First-principles data

Compound, Case, Functional, Remark, Interatomic distance between bonded C and H atoms [Å], Interatomic distance between bonded C and N atoms [Å], Length of the C–C bond [Å], Height relative to the topmost heavy atom of the surface before adsorption [Å]
α-cristobalite SiO₂(101) surface with 4.9 single silanol groups per nm², "C atom (in C9H24N3Zr; bonded to 2 H, N and C; one of 3 alike) of the adsorbed product of the step O-H* + Zr(NEtMe)4 → O-Zr(NEtMe)3* + HNEtMe, 0.61 nm⁻² coverage", r2SCAN+rVV10, the product may have lower forms, 1.10, 1.45, 1.52, 2.6